Simulation summary

With DFT-HSE06, we obtain for monoclinic CrAs4 (#15) a calculated band gap Eg of 0.00 eV.
Calculations on orthorhombic Sc2Au (#62) with DFT-r2SCAN yield an imaginary part of the dielectric constant due to interband transitions at 0.5 eV of 36, an imaginary part of the dielectric constant due to interband transitions at 0.75 eV of 24, an imaginary part of the dielectric constant due to interband transitions at 1 eV of 27, an imaginary part of the dielectric constant due to interband transitions at 1.25 eV of 26, an imaginary part of the dielectric constant due to interband transitions at 1.5 eV of 23 and an imaginary part of the dielectric constant due to interband transitions at 2 eV of 16.
With DFT-r2SCAN, we obtain for orthorhombic Li3CuO2F2 (#65) a conduction-band effective mass along c of 1.8 m₀ and an electron effective mass along a of 2.2 m₀.
Calculations on monoclinic NaTlPb2Cl8 (#10) with r2SCAN+rVV10 shifted to the HSE06 gap yield an index of refraction at 42° to the a-axis for a wavelength of 589 nm of 2.09, a real part of the refractive index for E ∥ b at 589 nm of 2.10 and a refractive index at 43° from [001] at a wavelength of 589 nm of 2.17.
With DFT-HSE06, we obtain for orthorhombic TaPtSe5 (#63) a calculated band gap with SOC of 0.00 eV.
Calculations on Ba2CuHfS5 (Cmc21) with r2SCAN+rVV10 yield a mean Bader charge on barium atoms of 1.47 e, a mean Bader charge on copper atoms of 0.60 e, a mean Bader charge on hafnium atoms of 2.26 e and a mean Bader charge on sulfur atoms of -1.16 e.
Calculations on rhombohedral Ti2SbSe2 (#166) with r2SCAN+rVV10 yield a magnetic moment of 0.00 μ_B/atom.
With r2SCAN shifted to the HSE06 gap, we obtain for NaIO2F2 (Cmcm) a n(0) of 1.69, an ε∞ of 2.85, a n(589 nm) of 1.72, a static electronic birefringence of 0.212, a birefringence at a wavelength of 589 nm of 0.231 and a reciprocal dispersive power of 36.
With r2SCAN+rVV10, we obtain for tetragonal BaGa2Te4 (#125) a slope of Eg versus pressure of -126 meV/GPa, a calculated V(dE_g/dV) of 3.22 eV, a calculated volume deformation potential of the minimum direct band gap of 3.26 eV and a K of 25.5 GPa.
Calculations on cubic Ni6Al2B (#225) with DFT-r2SCAN yield a bare intraband plasma frequency ħω_p of 3.52 eV, a lowest plasmon energy of 18.31 eV, a localised surface plasmon Q factor (−ε1/ε2) for 633 nm light of 0.60, an αs (opaque sample) of 39 %, a VLT (10 nm film) of 33 % and an average imaginary part of the interband relative permittivity (800–2500 nm) of 46.
With r2SCAN+rVV10, we obtain for UBi (R-3m) a shortest U–Bi distance of 3.21 angstrom.
With r2SCAN+rVV10, we obtain for rhombohedral BaBi2As2 (#166) a formation enthalpy of -0.48 eV per atom.
With DFT-r2SCAN, we obtain for tetragonal SrMg2Pd2 (#139) a CIELAB lightness L* of 86, a CIELAB a* of 0.00, a yellowness (b*) of 11 and a CIE 1976 a,b chroma of 11.
Calculations on the 193Ir Mössbauer parameters of tetragonal Li2Mg2IrAuIn2 (#115) with DFT-r2SCAN yield an Ir IS vs. Ir metal of -0.06 mm/s.
With DFT-HSE06, we obtain for orthorhombic Na2HgPb (#63) a calculated band gap Eg of 0.00 eV.
Calculations on hexagonal Sc6MnGa2 (#189) with DFT-r2SCAN yield a mean Bader charge on scandium atoms of 1.25 e, a mean Bader charge on manganese atoms of -2.97 e and a mean Bader charge on gallium atoms of -2.28 e.